First-principles data

Formula & Case & Theory & Remark & Result \\
\hline
bare Cu(111) & reaction [CHO2]* + HfCp(NMe2)3 → NMe2* + [CHO2]Hf(C5H5)(NMe2)2* (HfCp(NMe2)3 = (cyclopentadienyl)tris(dimethylamido)hafnium) at a full inhibitor layer of HCOOH (bound by HCOOH → CHO2* + ½ H2; 6.7 per nm²), 1.48 nm² cell & r²SCAN+rVV10 & a surface atom is drawn up, over an unknown barrier; an unconfirmed saddle & reacting Hf-O distance at the transition state 2.09 Å; reacting Hf-N distance at the transition state 3.21 Å; reacting N-Cu distance at the transition state 1.93 Å; reacting O-Cu distance at the transition state 2.63 Å \\
amorphous HfO2 with 6.7 OH per nm² & reaction [C2H3O2]* + Hf(NEtMe)4 → NEtMe* + [C2H3O2]Hf(NEtMe)3* (Hf(NEtMe)4 = tetrakis(ethylmethylamido)hafnium) at a full inhibitor layer of acetic acid (bound by AcOH + OH* → C2H3O2* + H2O; 6.7 per nm²), less one molecule per cell,, 1.19 nm² cell & r²SCAN+rVV10 & an unconfirmed saddle; one patch of a glass that a learned potential made & shorter of the two Hf-O distances involved in the reaction at the transition state 2.10 Å; transition-state Hf-O distance of the reacting pairs, longer of the two 3.51 Å; shorter of the two N-Hf distances involved in the reaction at the transition state 2.34 Å; transition-state N-Hf distance of the reacting pairs, longer of the two 3.06 Å \\
bare Ru(0001) surface & reaction [C2H3O2]* + HfCl4 → Cl* + [C2H3O2]HfCl3* at a full inhibitor layer of acetic acid (bound by AcOH → C2H3O2* + ½ H2; 7.6 per nm²), 1.57 nm² surface unit cell & r²SCAN+rVV10 & - & reacting Hf-O distance at the transition state 1.95 Å; reacting Hf-Cl distance at the transition state 3.31 Å; reacting Cl-Ru distance at the transition state 3.40 Å \\